First-principles data

* trigonal Br6 Co1 Cs2 Sc1 in P3̄m1, (101̄0) slab, 19.7 Å film: DFT (LDA) net spin moment 0.2 Bohr magnetons per atom
* tetragonal Au4 Mn3 in I4/mmm, (110) slab, 11.7 Å film: DFT (PBEsol) (remark: not the ground state) surface energy per unit area 1.2 J/m2
* orthorhombic Cu1 Ga1 Zn3 in Cmcm, (010) slab, 5.7 Å film: DFT (PBEsol) (remark: doubtful) N(E) within ~0.2 eV of EF 0.293 states/eV per atom
* tetragonal Ni1 O6 Ta2 in P4₂/mnm, Cd atom occupying a Ni lattice site (CdNi), 1 in 4: optPBE-vdW net spin magnetic moment per cell 6.001 μB, largest local magnetic moment (spin contribution) 1.569 μB